compound, system, method, remark, average bond length of 2-fold coordinated surface O [angstrom], ⟨q_Bader⟩ of surface O_2c [e], average bond length of 4-fold coordinated surface O [angstrom], ⟨q_Bader⟩ of surface O_4c [e]
isolated slab of 6 cation layers cleaved from bulk Fm-3m fluorite CeO2 parallel to (100), bare slab subjected to a biaxial strain of +2%, r2SCAN+rVV10, not checked against measurements, 2.20, -1.12, 2.39, -1.23